Crystal, System, Functional, Remark, "Infrared intensity (per cell, field normal to the surface) [km/mol]"
OH-terminated amorphous SiO₂ (4.1 OH nm⁻²), "band of the C-H stretch of CH3 bonded to N (2 modes per cell) at the reacting site before the step O-H* + O-SiMe2(NMe2)* → (O)2SiMe2* + HNMe2 (earlier: SiMe2(NMe2)2 binds at O-H and loses NMe2 as HNMe2), lateral cell size 1.5 nm²", DFT (PBEsol), "not checked against measurements; one small patch, and a learned potential made the glass", 4.0
chlorine-covered 2×1 silicon (001) surface, "band of the Si-Cl stretch of Cl bonded to Si (one mode per cell) at the reacting site before the step SiCl2(g) + Cl* → SiCl3* (at a surface Si atom), lateral cell size 2.4 nm²", r²SCAN+rVV10, "not checked against measurements; this method's intensities are noisy on Si and Ge, and weak ones by twofold or more", 13
β-Si₃N₄(0001) surface terminated with 6.0 NH₂ and 6.0 NH per nm², "band of the wag of NH2 bonded to Hf and Si (mixed with the Si-N stretch of NH2 bonded to Hf and Si; the lower in wavenumber of 2 such; one mode per cell) at the reacting site after the step N-H* + Hf(OMe)4 → N-Hf(OMe)3* + MeOH, lateral cell size 1.5 nm²", r²SCAN+rVV10, not checked against measurements; the product may have lower forms, 8.3
hydroxylated α-Al₂O₃(0001) surface with 15.3 bridging OH groups per nm², "band of the O-H stretch of hydrogen-bonded OH bonded to two Al (one mode per cell) at the reacting site before the step O-H* + SiMe3Cl → O-SiMe3* + HCl, lateral cell size 1.4 nm²", DFT (PBEsol), not checked against measurements, 0.2